Simulation summary

Crystal; Space group; Method; Remark; Piezoelectric stress constant (e14) [C/m2]; Piezoelectric stress constant (e15) [C/m2]; Piezoelectric stress constant (e31) [C/m2]; Piezoelectric stress constant (e36) [C/m2]
tetragonal Mg4MnSe5; I-4; r2SCAN+rVV10 and HSE06; signs depend on the cell's orientation; 0.18; 0.13; 0.13; 0.18